[HSE] V_Si(H)_3 defect near the interface of a SiO2 overlayer on Si(001), model 2, distance from interface 1 into the Si: 2.7 Å (remark: one site in one model; this method missed its lab check): isotropic 29Si hyperfine splitting constant of the atom bearing the most spin density, in the 0 charge state = -314.9 MHz